Computed values

At the hybrid DFT (HSE06) level, an N vacancy in the interfacial region of pseudomorphic Al0.5Ga0.5N on GaN(0001) (in Al0.5Ga0.5N, 6.0 Å from interface 1 (GaN (0001), Ga face, against Al0.5Ga0.5N), 2 Al + 2 Ga neighbours) (remark: one site in one model) shows a M_tot (spin) for charge state +1 of 0.00 μB and a nearest Ga–Ga spacing across the vacancy for q = +1 of 3.14 Å.

At the hybrid DFT (HSE06) level, missing O atom with N added, near the boundary of amorphous SiO2 on amorphous InGaZnO4 (within non-crystalline InGaZnO4, 3.3 Å from interface no. 1) (remark: one site in one model; includes a wider rearrangement of the stack; a lower structure may be missing; the passivant doesn't stay bonded at the defect; an unsure charge correction; not checked against measurements) shows an energy gain on capture of a free N atom (positive if bound), Fermi level at the a-InGaZnO4 valence band maximum of 9.93 eV and a binding energy E_b referenced to an isolated N atom, positive for a bound state, for the Fermi level at the middle of the amorphous InGaZnO4 band gap of 5.99 eV.

According to r2SCAN-D4//ωB97X-D3(BJ), the gas-phase oxidative addition Cu(acac) + N2H4 → Cu(acac)(NH2)2 (acac: acetylacetonate) (remark: the same calculation in ωB97M-V missed its lab check on activation energies; spin-contaminated) has a Δ‡H at 298 K (singlet PES, referenced to separated reactants) of -30.6 kJ mol⁻¹.

At the r2SCAN with HSE06 band edges + a polaron self-interaction correction level, Er on Pb's site in Pb2ZrTiO6 (R3m) (on the 3a site with 9 O neighbours at a mean 2.77 Å) (remark: the host's gap is unsure; this method missed its lab check; 4f levels left out) shows a (0/+) defect level above the top of the valence band of 3.33 eV and a donor ionization energy (0/+) of 0.55 eV.

At the TASK on r2SCAN geometries level, BP (F-43m) with Mg on 3.12% of the B sites (1.3×10²¹ cm⁻³) (periodic array of neutral dopants, at the undoped r2SCAN lattice, no spin-orbit coupling) (remark: the same calculation in HSE06 missed its lab check) shows a calculated host band gap change from the same number of free holes alone (jellium countercharge, no dopant atoms) of 0.020 eV, an optical effective mass of the undoped host with the same number of holes in a jellium background of 0.374 mₑ and a bare plasma energy of the undoped host with the same number of holes in jellium of 2.22 eV.

According to rev-vdW-DF2, an ordered monolayer of the thiol C11H25NS (R-SH → RS* + ½ H2, R = 11-aminoundecyl) on (0001) face of bare cobalt (Γ = 4.76 molecules nm⁻², 1/cell) has a no. of gauche bonds in tails of 0 per cell, a number of adsorbate–surface bonds averaged over the molecules of 3 per molecule and a mean S_ads–Co_surf bond length of 2.27 Å.

At the hybrid DFT (HSE06) level, the Cu–N complex (Cu_i–N_O) in monoclinic hafnia (No. 14) (charge -1, spin 1/2, on the O site with 4 Hf at a mean 2.20 Å, about C1 symmetry, nucleus: Hf with 7 O at 2.09 to 2.24 Å and 1 Cu at 2.72 Å, 2.72 Å from the atom with the most spin) (remark: hardly checked against measurements for such a metal; this charge is never the stable one; the orbital term is left out, and may be large; the isotropic part lacks core polarization) shows a hafnium-177 hyperfine interaction tensor eigenvalue closest to zero of 3.84 MHz, a ¹⁷⁷Hf HFC principal value A_ii (second largest in magnitude) of -6.09 MHz and a largest-magnitude principal value of the ¹⁷⁷Hf hyperfine tensor of -8.87 MHz.

At the HSE06 on r2SCAN geometries level, an O atom (bonded to 2 In and 2 Zn; 3.27 Å from the defect) at interstitial H (charge -1; as a hydroxyl; nearest metals Zn at 2.6 Å, In at 2.7 Å, Ga at 2.8 Å, Zn at 2.8 Å and In at 2.8 Å) in amorphous In-Ga-Zn oxide (In:Ga:Zn = 5:1:6) (remark: such values missed their lab check; a learned potential made the glass; it may ionize in a larger cell; metals trap two of the electrons, and in HSE06 such forms are almost never as stable as charge +1) shows an electric quadrupole coupling constant C_Q of the O-17 nucleus of 2.88 MHz.